EAM (force field) gives Al2CuTi (No. 166) (remark: without LO-TO splitting) a highest phonon wavenumber at q = 0 (without LO–TO splitting) of 294 cm^-1.
DFT-PBEsol gives GaAg2BS4 (No. 82) (remark: without LO-TO splitting) a highest phonon wavenumber at q = 0 (without LO–TO splitting) of 613 cm^-1.
PET-OMat-S (machine-learned potential) predicts that Pd7SnP2 (Fmmm) (remark: without LO-TO splitting) has a highest phonon wavenumber at q = 0 (without LO–TO splitting) of 302 cm^-1.
DFT-PBEsol predicts that Zn5Pd6Hf (No. 65) (remark: without LO-TO splitting) has a highest phonon wavenumber at q = 0 (without LO–TO splitting) of 202 cm^-1.
DFT-PBEsol predicts that SnPtCa (No. 189) (remark: without LO-TO splitting) has a highest phonon wavenumber at q = 0 (without LO–TO splitting) of 214 cm^-1.
EAM (force field) gives WPd8 (I4/mmm) (remark: without LO-TO splitting) a highest phonon wavenumber at q = 0 (without LO–TO splitting) of 181 cm^-1.
rVV10 gives AcSbOSe2 (No. 129) (remark: without LO-TO splitting) a highest phonon wavenumber at q = 0 (without LO–TO splitting) of 433 cm^-1.
SevenNet-0 (machine-learned potential) predicts that ordered CaAuAs0.5Sb0.5 (No. 156) (remark: without LO-TO splitting) has a highest phonon wavenumber at q = 0 (without LO–TO splitting) of 146 cm^-1.
PET-MAD-S 1.6 (machine-learned potential) gives Pt6Y2Si (No. 12) (remark: without LO-TO splitting) a highest phonon wavenumber at q = 0 (without LO–TO splitting) of 428 cm^-1.
DFT-PBEsol predicts that NbZrHf2N4 (No. 119) (remark: without LO-TO splitting) has a highest phonon wavenumber at q = 0 (without LO–TO splitting) of 551 cm^-1.
PET-OMat-S (machine-learned potential) predicts that CoTa5 (No. 65) (remark: without LO-TO splitting) has a highest phonon wavenumber at q = 0 (without LO–TO splitting) of 188 cm^-1.
MACE-MPA-0 (machine-learned potential) gives LuYO4 (Cm) (remark: without LO-TO splitting) a highest phonon wavenumber at q = 0 (without LO–TO splitting) of 888 cm^-1.
MACE-MPA-0+D3(BJ) (machine-learned potential) predicts that Ga6P5Sb (No. 8) (remark: without LO-TO splitting) has a highest phonon wavenumber at q = 0 (without LO–TO splitting) of 419 cm^-1.
PET-OMat-S (machine-learned potential) predicts that Al2ZnSc2 (No. 127) (remark: without LO-TO splitting) has a highest phonon wavenumber at q = 0 (without LO–TO splitting) of 374 cm^-1.
DFT-PBEsol gives NiPd2 (No. 71) (remark: without LO-TO splitting) a highest phonon wavenumber at q = 0 (without LO–TO splitting) of 223 cm^-1.
MACE-MPA-0 (machine-learned potential) gives AuLaS2 (No. 12) (remark: without LO-TO splitting) a highest phonon wavenumber at q = 0 (without LO–TO splitting) of 361 cm^-1.
DFT-PBEsol gives Ga2PdY2 (No. 12) (remark: without LO-TO splitting) a highest phonon wavenumber at q = 0 (without LO–TO splitting) of 220 cm^-1.
MACE-MPA-0 (machine-learned potential) predicts that Fe2Pd8Al (C2/m) (remark: without LO-TO splitting) has a highest phonon wavenumber at q = 0 (without LO–TO splitting) of 224 cm^-1.
SevenNet-0 (machine-learned potential) gives CaPdZnGa (R3m) (remark: without LO-TO splitting) a highest phonon wavenumber at q = 0 (without LO–TO splitting) of 199 cm^-1.
DFT-PBEsol gives ordered Hf0.4Zr0.6N (No. 139) (remark: without LO-TO splitting) a highest phonon wavenumber at q = 0 (without LO–TO splitting) of 536 cm^-1.
rVV10 gives Sn2TaHf2Se10 (No. 12) (remark: without LO-TO splitting) a highest phonon wavenumber at q = 0 (without LO–TO splitting) of 210 cm^-1.
DFT-PBEsol gives CrMn2Co (P4/mmm) (remark: doubtful; without LO-TO splitting) a highest phonon wavenumber at q = 0 (without LO–TO splitting) of 308 cm^-1.
EAM (force field) predicts that Ag5Pd2 (No. 15) (remark: without LO-TO splitting) has a highest phonon wavenumber at q = 0 (without LO–TO splitting) of 182 cm^-1.
PET-OMAD-S (machine-learned potential) gives HfTiTe4 (Imma) (remark: without LO-TO splitting) a highest phonon wavenumber at q = 0 (without LO–TO splitting) of 237 cm^-1.